Computed values

HfPd<sub>2</sub>Al in No. 123 / LDA (VWN) (remark: doubtful: it includes the strain energy of another functional's geometry) / ΔE (vs. Fm-3m phase): 35.04 meV per atom
Mg<sub>2</sub>AuAg in No. 225, initialized in the I4/mmm phase / hybrid DFT (HSE06) (remark: doubtful: it includes the strain energy of another functional's geometry) / ΔE (vs. Fm-3m phase): 2.51 meV per atom
SrHfF<sub>6</sub> in No. 166 / hybrid DFT (HSE06) (remark: doubtful: it includes the strain energy of another functional's geometry) / ΔE (vs. Fm-3m phase): 92.65 meV per atom
NbW3 in Immm / hybrid DFT (HSE06) (remark: doubtful: it includes the strain energy of another functional's geometry) / ΔE (vs. Fm-3m phase): 9.41 meV per atom